With r2SCAN, we obtain for an added Ni atom in TaB2 (space group P6/mmm) (having taken the site of one B, which it pushed off) a local magnetic moment on Ni of 0 Bohr magnetons, a relaxation volume of 17.3 Å³ and a closest Ni-B contact of 1.92 angstrom.